Relaxed structures from a DFT study of an O vacancy holding one H in amorphous In-Si oxide (In:Si = 14:1)

They can include metastable forms and reference structures, such as a clean host or a free molecule. Learned potentials proposed many of the starting structures, and made any amorphous part.

A periodic cell (HIn56O91Si4, charge +1), relaxed in r2SCAN:
152
Lattice="12.5592 0 0 0 12.5592 0 0 0 12.5592" pbc="T T T"
O 4.76 1.026 0.216
O 6.27 4.444 0.158
O 7.58 1.93 0.322
In 8.959 0.187 0.43
In 8.463 4.162 0.383
In 11.335 6.437 0.38
O 7.478 9.215 0.517
In 5.337 8.894 0.592
O 10.191 8.171 0.707
O 6.114 6.935 0.979
O 3.294 8.439 0.977
In 8.257 7.318 1.203
In 1.598 4.072 1.286
O 9.442 10.842 1.339
O 0.063 11.437 1.466
O 6.865 12.188 1.458
O 2.139 1.917 1.613
O 3.184 5.535 1.582
O 9.587 5.651 1.558
In 11.228 9.847 1.607
In 1.918 9.861 1.597
In 4.746 11.989 1.791
In 5.451 5.201 1.984
O 0.115 5.915 1.988
O 2.698 11.688 2.196
O 0.321 8.632 2.335
In 10.827 2.314 2.403
O 8.827 3.304 2.361
In 7.61 10.289 2.408
O 9.254 0.804 2.483
In 7.225 1.794 2.503
O 5.438 9.966 2.518
In 0.896 0.433 2.594
O 5.354 3.18 2.683
H 11.737 4.778 3.023
Si 0.014 7.17 3.031
O 8.142 8.231 3.192
In 3.503 2.305 3.386
O 1.95 4.008 3.423
O 7.095 5.174 3.523
O 4.96 6.669 3.491
O 4.674 0.45 3.602
In 9.244 4.961 3.64
O 11.088 7.222 3.599
O 11.393 4.224 3.767
In 3.049 5.859 3.815
O 11.766 0.916 3.874
O 2.741 9.514 3.901
O 10.892 10.348 3.988
In 4.672 8.751 4.066
In 9.766 12.256 4.146
O 1.096 6.766 4.213
O 8.002 11.137 4.255
O 2.072 0.955 4.375
In 3.003 11.594 4.368
O 0.811 11.248 4.494
O 7.119 1.766 4.639
In 9.75 8.385 4.608
In 6.934 6.876 4.764
In 6.356 3.759 5.049
In 0.618 4.525 5.082
Si 12.103 10.467 5.098
O 4.441 2.738 5.284
O 9.021 6.482 5.253
O 3.543 7.431 5.396
O 6.244 8.715 5.42
O 8.656 3.911 5.472
In 1.798 8.435 5.521
In 5.535 0.696 5.611
In 0.448 0.727 5.796
O 2.641 4.89 5.838
O 12.414 9.018 5.757
O 4.483 11.326 5.8
O 9.851 0.666 5.941
In 7.33 10.364 6.134
O 0.908 2.756 6.161
O 5.998 5.574 6.28
O 9.272 9.436 6.282
O 11.759 11.397 6.431
In 8.483 2.062 6.518
O 12.039 5.172 6.811
In 3.048 2.971 6.877
In 9.752 5.172 6.854
In 3.982 6.097 6.927
O 6.984 12.309 6.911
O 6.635 2.894 7.217
O 4.245 1.136 7.44
O 2.37 9.638 7.367
O 1.767 12.254 7.363
O 10.208 3.177 7.646
O 1.742 7.23 7.612
In 3.757 11.618 7.741
In 10.475 0.134 7.863
In 12.32 3.262 7.949
In 0.483 10.533 7.949
O 12.223 1.145 7.959
O 10.23 6.951 8.053
O 4.231 4.433 8.249
In 12.343 6.784 8.235
O 4.166 7.741 8.243
In 6.48 4.791 8.315
In 9.734 9.076 8.28
O 7.288 9.797 8.258
Si 2.673 8.357 8.393
O 8.766 1.161 8.638
O 8.574 4.917 8.645
O 1.865 2.848 8.722
O 9.739 11.082 8.811
In 5.548 1.923 8.865
O 12.058 8.841 8.85
In 7.736 11.808 9.008
In 5.848 8.661 9.203
O 4.476 10.373 9.19
In 1.319 0.769 9.299
O 6.636 6.609 9.396
In 9.064 3.029 9.555
O 0.808 5.503 9.715
O 0.333 11.446 9.77
O 6.137 0.242 9.894
O 2.23 8.755 9.895
O 6.879 3.258 9.975
O 11.774 3.474 10
In 8.983 6.494 9.966
In 2.949 4.248 10.059
O 9.043 8.539 10.176
O 2.991 0.047 10.36
O 4.273 2.581 10.471
Si 12.181 4.911 10.668
O 10.996 6.049 10.746
In 0.286 8.976 10.876
In 3.249 10.574 10.866
O 3.868 5.854 11.083
O 5.316 8.314 11.155
O 8.124 11.546 11.309
In 5.973 6.278 11.434
O 0.737 1.221 11.45
O 9.66 3.31 11.511
In 5.873 2.658 11.823
O 8.158 6.102 11.843
In 9.178 9.741 11.843
In 6.173 12.131 11.828
O 11.323 10.049 11.88
In 12.431 11.857 11.852
O 10.702 0.525 11.971
In 2.844 1.548 11.965
In 11.561 2.427 12.023
O 2.294 3.585 11.96
O 0.635 7.331 12.111
O 1.555 10.327 12.068
O 12.371 4.535 12.28
In 2.652 6.822 12.438
O 4.67 10.838 12.439

A periodic cell (HIn56O91Si4, charge +1), relaxed in HSE06:
152
Lattice="12.5592 0 0 0 12.5592 0 0 0 12.5592" pbc="T T T"
O 4.766 1.01 0.198
O 6.285 4.438 0.164
O 7.571 1.91 0.342
In 8.473 4.173 0.377
In 11.337 6.439 0.388
In 8.956 0.174 0.455
O 7.488 9.204 0.517
In 5.342 8.892 0.579
O 10.197 8.17 0.704
O 3.294 8.45 0.945
O 6.11 6.928 0.983
In 8.258 7.321 1.2
In 1.616 4.045 1.281
O 9.448 10.831 1.353
O 0.074 11.437 1.457
O 6.866 12.159 1.451
O 2.142 1.906 1.619
O 3.16 5.531 1.576
O 9.564 5.659 1.568
In 1.922 9.868 1.564
In 11.237 9.85 1.587
In 4.757 11.982 1.778
In 5.451 5.193 1.987
O 0.089 5.938 1.993
O 2.711 11.672 2.183
O 0.331 8.649 2.31
In 10.828 2.307 2.405
O 8.828 3.309 2.353
In 7.609 10.276 2.407
O 9.243 0.808 2.504
In 7.229 1.824 2.509
O 5.441 9.945 2.501
In 0.898 0.429 2.592
O 5.332 3.171 2.647
H 11.73 4.801 3.034
Si 0.016 7.198 3.026
O 8.14 8.218 3.185
In 3.513 2.292 3.385
O 1.946 4.006 3.419
O 4.934 6.639 3.486
O 4.68 0.441 3.587
In 9.222 4.945 3.643
O 7.068 5.15 3.562
O 11.104 7.284 3.61
O 11.39 4.244 3.771
In 3.027 5.851 3.812
O 11.782 0.921 3.872
O 2.768 9.519 3.908
In 4.674 8.717 4.034
O 10.9 10.368 4.016
In 9.761 12.248 4.15
O 1.108 6.791 4.193
O 8.032 11.087 4.259
In 3.013 11.592 4.344
O 2.081 0.946 4.358
O 0.825 11.259 4.514
O 7.102 1.784 4.64
In 9.73 8.391 4.599
In 6.936 6.859 4.781
In 6.348 3.758 5.094
In 0.62 4.499 5.081
Si 12.116 10.479 5.11
O 9.022 6.473 5.239
O 4.439 2.734 5.286
O 3.539 7.425 5.389
O 6.244 8.704 5.384
O 8.665 3.917 5.487
In 1.812 8.451 5.506
In 5.536 0.692 5.608
In 0.477 0.725 5.794
O 2.639 4.888 5.835
O 12.442 9.036 5.763
O 4.453 11.37 5.803
O 9.827 0.663 5.936
In 7.336 10.334 6.139
O 0.925 2.748 6.172
O 5.989 5.576 6.297
O 9.249 9.376 6.303
O 11.778 11.404 6.446
In 8.499 2.082 6.52
O 12.048 5.156 6.803
In 3.059 2.982 6.891
In 9.757 5.18 6.862
In 3.968 6.105 6.924
O 6.969 12.275 6.891
O 6.649 2.904 7.23
O 2.356 9.648 7.352
O 1.768 12.273 7.391
O 4.266 1.153 7.454
O 1.746 7.241 7.61
O 10.206 3.197 7.662
In 3.752 11.641 7.735
In 10.474 0.144 7.847
O 12.214 1.159 7.953
In 12.32 3.267 7.957
In 0.494 10.545 7.961
O 10.261 6.938 8.064
O 4.224 4.449 8.249
In 12.36 6.781 8.216
O 4.155 7.754 8.232
In 6.477 4.796 8.328
In 9.782 9.07 8.285
O 7.242 9.802 8.265
Si 2.667 8.378 8.381
O 8.77 1.167 8.62
O 8.569 4.936 8.649
O 1.869 2.86 8.731
O 12.068 8.847 8.849
O 9.716 11.085 8.753
In 5.57 1.914 8.877
In 7.732 11.802 8.979
In 5.822 8.662 9.203
O 4.436 10.382 9.178
In 1.3 0.785 9.308
O 6.614 6.601 9.407
In 9.051 3.035 9.549
O 0.753 5.522 9.706
O 0.301 11.478 9.76
O 6.164 0.234 9.899
O 2.219 8.783 9.877
O 6.885 3.252 9.976
O 11.769 3.473 10.007
In 8.979 6.499 9.977
In 2.983 4.228 10.075
O 9.074 8.539 10.166
O 2.963 0.064 10.374
O 4.305 2.58 10.475
Si 12.161 4.911 10.679
O 10.955 6.018 10.804
In 0.291 8.972 10.876
In 3.244 10.601 10.861
O 3.861 5.848 11.102
O 5.34 8.308 11.153
O 8.14 11.537 11.322
In 5.971 6.279 11.442
O 0.724 1.222 11.457
O 9.642 3.289 11.506
In 5.885 2.653 11.838
O 8.146 6.106 11.841
In 9.18 9.733 11.843
In 12.418 11.862 11.844
In 6.195 12.122 11.829
O 11.326 10.047 11.873
O 10.702 0.524 12.017
In 2.847 1.538 11.966
In 11.551 2.424 12.025
O 2.318 3.561 11.961
O 1.55 10.334 12.046
O 0.639 7.329 12.098
O 12.389 4.525 12.282
In 2.644 6.815 12.45
O 4.684 10.835 12.418

A periodic cell (HIn56O91Si4, charge +1), relaxed in r2SCAN:
152
Lattice="12.5592 0 0 0 12.5592 0 0 0 12.5592" pbc="T T T"
O 6.307 4.455 0.177
O 11.174 0.797 0.297
O 4.825 1.146 0.322
O 7.578 1.842 0.324
In 11.376 6.509 0.334
In 8.514 4.138 0.355
In 5.39 8.957 0.538
O 7.587 9.328 0.498
O 10.203 8.264 0.625
In 9.211 0.32 0.744
O 6.181 6.99 0.959
O 3.351 8.484 0.95
In 8.292 7.363 1.114
In 1.57 4.198 1.323
O 9.64 5.709 1.415
O 3.208 5.603 1.566
In 11.248 9.852 1.624
O 0.187 11.328 1.566
O 6.88 12.215 1.631
O 1.949 2.021 1.682
In 1.936 9.837 1.65
In 4.727 12.011 1.776
O 0.21 5.94 1.872
O 9.552 11.024 1.856
In 5.478 5.262 1.972
O 8.752 3.388 2.328
O 2.726 11.664 2.266
O 0.292 8.59 2.355
In 7.572 10.257 2.45
In 7.133 1.848 2.498
O 5.427 9.938 2.496
In 0.847 0.447 2.606
O 9.153 0.962 2.808
O 5.317 3.265 2.752
Si 0.006 7.098 2.998
O 8.185 8.184 3.171
In 3.429 2.318 3.386
O 1.983 4.052 3.432
In 9.394 5.12 3.483
O 7.154 5.195 3.529
O 4.969 6.652 3.497
O 11.046 7.099 3.528
O 4.64 0.489 3.593
In 3.046 5.858 3.835
O 11.31 4.135 3.944
O 2.72 9.468 3.905
O 11.783 0.836 3.955
In 10.237 2.358 3.984
In 4.655 8.717 4.031
In 9.714 11.959 4.032
O 10.928 10.189 4.062
O 1.056 6.731 4.213
O 7.88 11.068 4.32
O 2.056 0.916 4.358
In 2.986 11.559 4.398
O 6.988 1.797 4.649
In 9.768 8.301 4.628
O 0.807 11.17 4.619
In 6.938 6.856 4.764
In 6.239 3.774 4.939
In 0.531 4.517 5.006
Si 12.096 10.382 5.192
O 4.35 2.762 5.274
O 8.904 3.635 5.266
O 9.023 6.391 5.264
O 3.535 7.404 5.386
O 6.207 8.672 5.411
In 1.791 8.4 5.548
In 5.421 0.708 5.61
O 9.802 0.74 5.711
In 0.474 0.68 5.786
O 2.565 4.905 5.868
O 12.406 8.935 5.859
O 4.453 11.331 5.855
O 0.873 2.739 6.108
O 5.965 5.533 6.241
In 7.254 10.324 6.158
O 9.218 9.378 6.265
In 8.263 1.915 6.497
O 11.647 11.305 6.487
In 9.793 5.055 6.771
O 12.031 5.172 6.836
In 2.994 3.001 6.868
In 3.932 6.074 6.937
O 6.996 12.366 6.877
O 6.561 2.9 7.217
O 1.696 12.218 7.26
O 4.222 1.16 7.42
O 2.374 9.635 7.395
O 10.184 3.095 7.599
O 1.736 7.238 7.632
In 10.406 0.151 7.696
In 3.704 11.625 7.831
O 12.172 1.112 7.921
In 12.302 3.24 7.881
O 10.209 6.943 8.03
In 0.48 10.526 7.975
In 12.329 6.798 8.23
O 4.162 7.697 8.244
In 9.762 9.097 8.249
O 7.282 9.814 8.245
O 4.202 4.424 8.277
In 6.433 4.778 8.283
Si 2.687 8.355 8.42
O 8.548 4.899 8.545
O 8.723 1.145 8.565
O 1.817 2.869 8.69
O 9.694 11.128 8.763
In 5.462 1.875 8.916
O 12.024 8.851 8.87
In 7.686 11.824 8.941
In 1.314 0.744 9.192
In 5.855 8.627 9.183
O 4.55 10.278 9.17
O 6.654 6.599 9.357
In 8.993 3.031 9.456
O 0.851 5.542 9.766
O 0.38 11.362 9.844
O 3.101 12.441 9.789
O 11.67 3.622 9.865
In 8.973 6.508 9.873
O 2.263 8.744 9.924
O 6.234 0.258 10.016
O 6.812 3.258 9.961
In 2.9 4.239 10.078
O 9.031 8.573 10.143
O 4.186 2.525 10.524
Si 12.161 4.981 10.635
O 10.997 6.128 10.728
In 0.317 9.113 10.861
In 3.363 10.656 10.866
O 0.644 1.298 11.136
O 3.883 5.825 11.097
O 5.374 8.281 11.154
O 9.59 3.123 11.442
In 5.995 6.26 11.416
O 8.46 11.765 11.581
In 11.562 2.455 11.713
In 5.844 2.7 11.831
O 8.175 6.061 11.756
In 9.256 9.816 11.753
O 2.241 3.601 12.005
O 11.349 10.254 11.95
In 0.125 11.944 11.984
In 6.463 12.32 12.024
In 2.799 1.584 12.094
O 0.634 7.407 12.069
O 1.654 10.305 12.08
O 12.267 4.468 12.225
In 2.672 6.896 12.392
O 4.86 10.945 12.387
H 2.341 12.48 12.456

A periodic cell (HIn56O91Si4, charge +1), relaxed in HSE06:
152
Lattice="12.5592 0 0 0 12.5592 0 0 0 12.5592" pbc="T T T"
O 6.284 4.461 0.147
O 11.149 0.805 0.261
O 4.822 1.163 0.335
O 7.544 1.733 0.261
In 8.504 4.211 0.281
In 11.369 6.512 0.354
In 5.411 8.966 0.532
O 7.609 9.318 0.532
O 10.204 8.268 0.641
In 9.226 0.316 0.775
O 3.361 8.511 0.894
O 6.191 6.982 0.97
In 8.297 7.37 1.158
In 1.573 4.202 1.324
O 9.628 5.716 1.441
O 3.186 5.616 1.559
In 1.949 9.846 1.614
In 11.256 9.859 1.622
O 0.183 11.35 1.556
O 1.936 2.025 1.7
O 6.888 12.222 1.693
In 4.741 12.023 1.767
O 0.217 5.963 1.859
O 9.574 11.039 1.908
In 5.478 5.252 1.966
O 8.581 3.42 2.193
O 2.739 11.649 2.25
O 0.317 8.612 2.323
In 7.152 1.856 2.485
O 5.439 9.92 2.488
In 7.573 10.254 2.468
In 0.868 0.437 2.606
O 9.223 1.032 2.836
O 5.266 3.284 2.762
Si 0.029 7.126 2.983
O 8.19 8.177 3.194
In 3.412 2.307 3.384
O 1.981 4.058 3.428
In 9.333 4.99 3.471
O 4.951 6.621 3.491
O 11.083 7.147 3.517
O 4.621 0.477 3.59
O 7.117 5.16 3.594
In 3.035 5.855 3.834
O 11.335 4.099 3.886
O 2.755 9.464 3.889
O 11.843 0.783 4.004
In 4.667 8.677 4.001
In 9.72 11.954 4.01
In 10.366 2.295 4.119
O 10.933 10.199 4.108
O 1.08 6.75 4.187
O 2.062 0.887 4.347
O 7.918 11.036 4.334
In 2.999 11.539 4.376
O 6.943 1.824 4.634
In 9.783 8.263 4.627
O 0.838 11.13 4.701
In 6.954 6.831 4.795
In 6.134 3.768 4.943
In 0.534 4.506 4.995
O 9.008 3.568 5.244
O 9.042 6.333 5.238
Si 12.1 10.363 5.236
O 4.3 2.731 5.283
O 3.526 7.406 5.378
O 6.215 8.654 5.376
In 1.803 8.43 5.524
In 5.394 0.701 5.603
O 9.803 0.721 5.713
In 0.532 0.662 5.812
O 2.568 4.903 5.862
O 12.41 8.898 5.855
O 4.41 11.365 5.874
O 0.878 2.734 6.112
In 7.28 10.28 6.149
O 5.927 5.534 6.247
O 9.197 9.274 6.29
In 8.221 1.884 6.447
O 11.652 11.259 6.544
In 9.814 5.056 6.775
O 12.049 5.165 6.812
O 6.997 12.361 6.818
In 2.989 3.021 6.893
In 3.9 6.094 6.942
O 6.567 2.922 7.196
O 1.696 12.239 7.309
O 4.246 1.173 7.441
O 2.353 9.642 7.378
O 10.207 3.137 7.627
O 1.75 7.244 7.631
In 10.412 0.158 7.696
In 3.695 11.65 7.849
O 12.167 1.123 7.915
In 12.31 3.25 7.888
In 0.502 10.537 8.009
O 10.253 6.924 8.052
In 12.358 6.795 8.21
O 4.152 7.718 8.236
In 9.835 9.095 8.25
O 7.2 9.843 8.224
O 4.185 4.445 8.278
In 6.421 4.79 8.271
Si 2.68 8.38 8.414
O 8.715 1.161 8.509
O 8.532 4.923 8.528
O 1.817 2.886 8.701
O 9.642 11.132 8.703
In 5.476 1.876 8.927
O 12.035 8.857 8.876
In 7.654 11.835 8.864
In 1.293 0.763 9.22
In 5.825 8.639 9.181
O 4.488 10.273 9.181
In 8.969 3.04 9.42
O 6.63 6.598 9.357
O 0.801 5.573 9.763
O 0.337 11.399 9.847
O 3.082 12.461 9.792
O 6.807 3.258 9.94
O 11.687 3.622 9.876
In 8.967 6.517 9.863
O 2.236 8.769 9.905
O 6.267 0.256 10.013
In 2.925 4.235 10.099
O 9.05 8.581 10.115
O 4.205 2.531 10.528
Si 12.141 4.987 10.65
O 10.952 6.099 10.79
In 0.326 9.108 10.872
In 3.37 10.713 10.889
O 3.868 5.849 11.101
O 0.627 1.304 11.155
O 5.437 8.296 11.159
O 9.564 3.144 11.405
In 5.986 6.276 11.414
In 11.537 2.465 11.701
O 8.164 6.092 11.747
O 8.489 11.728 11.656
In 5.852 2.693 11.829
In 9.256 9.787 11.753
O 2.263 3.599 12.018
O 11.351 10.237 11.957
In 0.092 11.952 11.973
In 6.516 12.349 12.04
In 2.808 1.593 12.114
O 0.632 7.407 12.066
O 1.649 10.334 12.063
O 12.274 4.454 12.23
In 2.659 6.895 12.406
O 4.903 10.969 12.384
H 2.37 12.489 12.447
